r²SCAN predicts that ordered W<sub>0.5</sub>Mo<sub>0.5</sub>O<sub>2</sub>(01-1) (space group #2) (2 O termination above WMo) has a surface energy of 1.54 J/m^2. r2SCAN+rVV10 gives Sc<sub>4</sub>AsTe<sub>4</sub>(31-2) (space group #12) (Sc termination above Sc<sub>2</sub>AsTe<sub>4</sub>) a surface energy of 0.58 J/m^2. r²SCAN predicts that BiCuOTe(101) (space group #129) (Te termination above CuO) has a surface energy of 0.46 J/m^2. r²SCAN gives La<sub>4</sub>MnOS<sub>6</sub>(11-20) (space group #186) (S termination above LaS and La<sub>2</sub>MnOS<sub>2</sub>) a surface energy of 0.75 J/m^2. r²SCAN gives Cr<sub>2</sub>ZrTaO<sub>8</sub>(010) (space group #65) (2 O termination above Cr<sub>2</sub>ZrTaO<sub>4</sub>) a surface energy of 0.89 J/m^2. r²SCAN gives Hf<sub>2</sub>ON<sub>2</sub>(100) (space group #139) (Hf<sub>2</sub>ON<sub>2</sub> termination above Hf<sub>2</sub>ON<sub>2</sub>) a surface energy of 1.26 J/m^2. r²SCAN predicts that CsCl-type GdCu(110) (GdCu termination above GdCu) has a surface energy of 1.09 J/m^2. r²SCAN predicts that La<sub>5</sub>CuTi<sub>2</sub>O<sub>7</sub>S<sub>5</sub>(101) (space group #62) (S (out of LaS) termination above La (out of LaS) and OS) has a surface energy of 0.82 J/m^2.